DFT results

CaInCl3 (Cmcm), neutral H interstitial, 30-atom cell, from the pure elements / r²SCAN+rVV10 / formation energy 1.46 eV
NbMo3Se6Te2 (P3m1), neutral Mo-on-Se antisite (site 4 of 6), 36-atom cell, from the pure elements / HSE06 (remark: doubtful: it includes the strain energy of another functional's geometry) / formation energy 3.62 eV
VB2F8 (C2/m), point defect B_i^{0}, 33-atom cell, from the pure elements / r²SCAN+rVV10 (remark: doubtful: it includes the strain energy of another functional's geometry) / formation energy 3.33 eV
Al5Ir (I4/mcm), point defect Ir_i^{0}, 48-atom cell, Al-rich / optB88-vdW (remark: doubtful: it includes the strain energy of another functional's geometry) / formation energy 1.81 eV